{"compound": "BN", "space_group": "F-43m", "system": "O on N's site next to a vacancy of B, charge -1, spin 1/2, about Cs symmetry, nucleus: B with 4 N at 1.52 to 1.59 Å, 1.52 Å from the atom with the most spin, mean of 2 alike", "method": "DD-PBE0 on HSE06 geometries", "isotropic ¹¹B hyperfine coupling constant [MHz]": -17.2, "¹¹B anisotropic hyperfine constant b (A∥ = a + 2b) [MHz]": 2.90, "e²qQ/h for ¹¹B [MHz]": -0.47, "site spin magnetisation (Voronoi-cell integration) [electrons]": -0.004}